Calculated properties

A boron atom occupying an aluminum lattice site adjacent to a germanium atom occupying an aluminum lattice site in wurtzite AlN (q = -1, point group Cs) was studied in HSE06 at r²SCAN's lattice, where its bond length B-N (the shortest at the defect) equals 1.381 Å.